When the reaction SiH3CH3* → CH3* + SiH3* on Ni-terminated δ-Ni2Si(100) (axes b < a < c) precovered with 2.9 CH2CHCH2 per nm² (1.05 nm² cell) is calculated with harmonic transition-state theory on rev-vdW-DF2 (remark: this method missed its lab check on clean surfaces' barriers; the barrier may be too high, as the path starts above the reactants' lowest state; the layer rearranges into a higher form than its reference, and a lower one may exist; an earlier saddle may be higher), the base-10 logarithm of the reaction probability per incident gas molecule at 300 °C, if not blocked by the layer is -4.6. When a Zn atom (bonded to 5 O; 2.80 Å from the defect) at an O vacancy holding one H (charge +1; as H on metal; the missing O was bonded to 1 In and 2 Zn; nearest metals Zn at 1.9 Å, Zn at 2.0 Å, In at 2.3 Å, Zn at 2.8 Å and Zn at 3.1 Å) in a-In–Ga–Zn–O with cation ratio In:Ga:Zn = 5:1:6 is calculated with HSE06 on r2SCAN geometries (remark: such values missed their lab check; a learned potential made the glass; includes a lasting rearrangement of the glass; the sign means little, as η is near 1), the ⁶⁷Zn quadrupole coupling C_Q (eQV_zz/h) is -23.1 MHz.